B5N2P2As (R3m)
functional: r2SCAN+SOC
ΔHf: -0.14 eV per atom

Li2RaSnSe4 (I-42m)
functional: PET-MAD-S 1.6 (machine-learned potential)
ΔHf: -1.30 eV per atom

Sr2BiInS5 (Cmc2_1, #36)
functional: rev-vdW-DF2
remark: doubtful: it includes the strain energy of another functional's geometry
ΔHf: -1.38 eV per atom

Nb3WB4 (Cm, #8)
functional: MS-PBEl
ΔHf: -0.70 eV per atom